When the reaction HfCl4 → HfCl3* + Cl* at a full inhibitor layer of aniline (bound by aniline → C6H6N* + H*; 1.4 per nm²) on dehydrated amorphous SiO2 with 1.4 free OH groups per nm² and strained, exposed Si atoms (1.45 nm² cell) is calculated with r2SCAN+rVV10 (remark: not checked against measurements; an unconfirmed saddle; one patch of a glass that a learned potential made; the slab has a lower form), the apparent activation energy relative to the separated reactants is 0.12 eV, the activation energy from the adsorbed state is 1.32 eV and the ΔETS, inhibited minus uninhibited surface, each at its best site is 1.10 eV.